formula & symmetry & system & theory & result \\
\hline
Sr$_3$OS$_2$ & No. 15 & - & r²SCAN & nearest neighbours (Sr–O) 2.46 Å; nearest neighbours (Sr–S) 2.91 Å \\
La$_2$Pt$_4$CuSb$_3$ (lanthanum platinum copper antimonide) & No. 115 & - & r²SCAN & states at the Fermi level per eV per atom of its element (La 5d) 0.58; states at the Fermi level per eV per atom of its element (La 4f) 0.094; states at the Fermi level per eV per atom of its element (Pt 5d) 0.24; states at the Fermi level per eV per atom of its element (Cu 3d) 0.11; states at the Fermi level per eV per atom of its element (Sb 5s) 0.027; states at the Fermi level per eV per atom of its element (Sb 5p) 0.28 \\
Ni4Pt5 & I4/mmm & - & r²SCAN & site moments (Ni) 0.99 μB \\
NbNi2Pd & Pmmn & - & r²SCAN & unscreened plasma energy of free electrons 3.57 eV; least unscreened plasma energy over polarisations 2.85 eV; lowest plasmon 10.11 eV; sunlight absorbed by an opaque piece 40 %; daylight through a 10 nm film 12 %; width of hyperbolic range 0.00 eV \\
CaNi$_2$(P$_2$O$_7$)$_2$ & No. 1 & - & r2SCAN+U shifted to the HSE06 gap & refractive index at 589 nm (at 36° from c) 1.16; refractive index at 589 nm (at 33° from a) 1.77; refractive index at 589 nm (at 42° from b) 1.97 \\
Na$_4$BeH$_6$ (sodium beryllium hydride) & No. 9 & - & r2SCAN + spin-orbit coupling & r2SCAN gap with the coupling 4.75 eV \\
AuCu3-type USn$_3$ & - & Sn-119 Mossbauer data & r²SCAN & isomer shift against CaSnO3 or SnO2 (Sn) 2.32 mm/s; quadrupole splitting (Sn) -1.56 mm/s; field gradient Vzz (Sn) 18.8 ×10²¹ V/m² \\
C$_{15}$H$_{17}$ClCuN$_2$O$_2$ & No. 2 & - & r2SCAN+rVV10 & energy above hull 193 meV/atom; cohesive energy 4.81 eV/atom; density 1.69 g/cm³ \\
intermetallic LaPd$_2$Al$_5$ & No. 71 & - & r²SCAN & colour CIELAB (L*) 81; colour CIELAB (a*) -2; colour CIELAB (b*) 1; colour CIELAB (C*) 2 \\
BiInTe$_2$ (bismuth indium telluride) & No. 160 & - & r2SCAN+rVV10 & bulk over shear modulus 1.91; longitudinal sound speed 2.56 km/s; transverse sound speed 1.42 km/s; mean sound speed 1.58 km/s; Debye temperature 145 K; minimum lattice thermal conductivity 0.28 W/(m K) \\
AcReO4F2 & P1 & - & r2SCAN shifted to the HSE06 gap & refractive index at 589 nm (at 15° from b) 1.79; refractive index at 589 nm (at 29° from a) 1.82; refractive index at 589 nm (at 40° from c) 1.83 \\
TlNpS2F & P21/m & - & r2SCAN+rVV10 & electron effective mass 8.60 m_e \\
UPb2S4 & No. 55 & - & r2SCAN+rVV10 & electron mass (along c) 2.2 m_e; electron mass (along b) 2.2 m_e; electron mass (along a) 5.3 m_e \\
BaV(SO$_4$)$_2$ & No. 148 & - & r2SCAN+U & magnetisation 0.22 T \\
Pd$_3$Si (palladium silicide) & No. 62 & - & r²SCAN & field gradient Vzz (Si) 0.89 ×10²¹ V/m²; field gradient's asymmetry (Si) 0.64 \\
C$_9$H$_8$N$_4$O$_2$S & No. 2 & - & r2SCAN+rVV10 & distance to the next valence band 0.04 eV \\